First-principles data

AM05 run on rhombohedral hafnium bismuth arsenide (Hf2BiAs) (space group R-3m) finished: Debye temperature derived from elastic moduli = 236.3 K
PBEsol run on orthorhombic intermetallic Pd6Cu2Zn (space group Fmmm) finished: Debye temperature derived from elastic moduli = 323.2 K
PBEsol run on orthorhombic intermetallic TaMoCo3Ni3 (space group Amm2) finished: Debye temperature derived from elastic moduli = 482.1 K
r2SCAN run on hcp lanthanum (space group P6_3/mmc) finished: Debye temperature derived from elastic moduli = 130.5 K; vs expt.: La (double hcp (α), P63/mmc): Debye temperature 142 K (0 K)
r2SCAN run on rhombohedral scandium indium sulfide (Sc2InS) (space group R-3m) finished: Debye temperature derived from elastic moduli = 377.4 K
PBEsol run on monoclinic barium strontium lead telluride (Ba2SrPbTe4) (space group P2/m), lattice parameters set to Ba2SrCaTe4 values finished: Debye temperature derived from elastic moduli = 180.7 K
SevenNet-l3i5 (machine-learned potential) run on hexagonal vanadium nickel silicide (VNiSi) (space group P-62m) (remark: not the ground state) finished: Debye temperature derived from elastic moduli = 485.0 K
PBEsol run on triclinic ordered AgZnAl0.5Ga0.5Se3 (space group P1) finished: Debye temperature derived from elastic moduli = 233.5 K
PBEsol run on rhombohedral potassium indium iodide (KInI3) (space group R-3) finished: Debye temperature derived from elastic moduli = 100.0 K
PBEsol run on tetragonal rubidium mercury tin selenide (Rb2HgSnSe4) (space group I-42m), lattice parameters set to K2HgSnSe4 values finished: Debye temperature derived from elastic moduli = 170.7 K
SG4 run on tetragonal intermetallic TiAg (space group P4/mmm) finished: Debye temperature derived from elastic moduli = 296.5 K
r2SCAN run on tetragonal indium tin antimonide (InSnSb) (space group I4mm) finished: Debye temperature derived from elastic moduli = 127.9 K
PBEsol run on orthorhombic ordered TiGa0.75Al0.25 (space group Pmm2) finished: Debye temperature derived from elastic moduli = 445.9 K
r2SCAN run on orthorhombic NbW2Ge2Si4 (space group Fmm2) finished: Debye temperature derived from elastic moduli = 568.6 K
MACE-MPA-0 (machine-learned potential) run on orthorhombic zinc manganese oxide (Zn3MnO4) (space group Pmmm) finished: Debye temperature derived from elastic moduli = 455.6 K
vdW-DF-C09 run on tetragonal strontium orthoplumbate (space group I4/mmm) finished: Debye temperature derived from elastic moduli = 378.2 K
r2SCAN run on monoclinic intermetallic Y4CoIrPd (space group P2/m) finished: Debye temperature derived from elastic moduli = 256.7 K
r2SCAN run on orthorhombic Ge2HfSiO8 (space group Pmmm), lattice parameters set to Ge2TiSiO8 values finished: Debye temperature derived from elastic moduli = 657.4 K
PBEsol run on orthorhombic InGa5Sb3As3 (space group Pmm2) finished: Debye temperature derived from elastic moduli = 265.4 K
r2SCAN run on orthorhombic ordered AlP0.25As0.25Sb0.5 (space group Amm2), P = 1 GPa finished: Debye temperature derived from elastic moduli = 364.9 K
r2SCAN run on trigonal SnSeO (space group P3_1) finished: Debye temperature derived from elastic moduli = 172.5 K
PBEsol run on monoclinic Sc4InSeS2 (space group P2/m) finished: Debye temperature derived from elastic moduli = 371.8 K
MACE-MPA-0 (machine-learned potential) run on rhombohedral intermetallic PuPt (space group R-3m) (remark: not the ground state) finished: Debye temperature derived from elastic moduli = 170.2 K
PBEsol run on tetragonal intermetallic RePd2Co (space group I4/mmm) finished: Debye temperature derived from elastic moduli = 416.0 K